| Compound | Space group | Method | Plasma frequency [eV] | Rms Fermi velocity [×10⁵ m/s] | Resistivity times mean free path [×10⁻¹⁶ Ω m²] | Lowest plasma frequency [eV] | Highest plasma frequency [eV] | Resistivity times mean free path along best axis [×10⁻¹⁶ Ω m²] |
|---|---|---|---|---|---|---|---|---|
| Co3Ge2 | P-6m2 | r²SCAN | 2.50 | 1.84 | 16.5 | 1.75 | 2.80 | 13.8 |
| SrRhGa | P4/nmm | r²SCAN | 1.27 | 2.59 | 86.7 | 1.27 | 1.28 | 85.4 |